Simulation summary

crystal	symmetry	system	method	remark	result
rhombohedral Ca4S3	R-3m	-	PET-OMat-S (machine-learned potential)	without LO-TO splitting	ω_max(Γ) 277 cm^-1
trigonal tantalum disilicide	P3_112	Ca(Ta) defect, 1 of 9 replaced	DFT (r2SCAN)	-	density of states within about 0.4 eV of the Fermi energy 0.255 states/eV per atom
KTlCl2	Fm-3m	(110) surface, 8.0 Å film	DFT (LDA)	doubtful: it includes the strain energy of another functional's geometry	γ_surf 0.26 J/m^2
(101)-oriented tetragonal La4YGa5 surface	P4/mmm	d_slab = 14.4 Å	DFT (r2SCAN)	-	γ_surf 1.19 J/m^2
monoclinic Ca2Ag2Te2ICl	C2/m	-	rev-vdW-DF2	-	hole conductivity effective mass (directional harmonic mean) 0.516 m_0
(010)-oriented monoclinic sodium cyanamide surface	C2/m	d_slab = 9.9 Å	MACE-MPA-0 (machine-learned potential)	-	γ_surf 0.38 J/m^2
monoclinic Zr3Cr2N5	C2/m	neutral Vac(Zr) defect (site 2 of 2), supercell of 30 atoms	DFT (PBEsol)	-	density of states within about 0.4 eV of the Fermi energy 0.246 states/eV per atom; electron spin polarization in an energy window around EF -20.73 %; total spin moment per cell 13.59 Bohr magnetons; largest local magnetic moment (spin contribution) 2.104 Bohr magnetons
AcLaS4	-	slab model of the (010) surface, about 8 Å thick, orientation given in the ordered crystal's axes, with lutetium in place of the outermost actinium	DFT (r2SCAN)	-	valence band maximum below the vacuum level 4.85 eV